Simulation summary

Q: What does r2SCAN on r2SCAN+rVV10 geometries give for a surface Hf atom (bonded to 6 O, and to N of the adsorbate; 1.0 Å below the adsorbate-free surface's top heavy atom) beside intact adsorbed N2H4 on clean m-HfO<sub>2</sub>(001) (adsorbate coverage of 0.95 per nm²) (remark: the surface is metastable, as it has a lower form)?
A: The Bader charge on Hf in the ground state is 2.61 e and the QTAIM charge of Hf in the presence of the core hole, including the hole's charge is 2.73 e.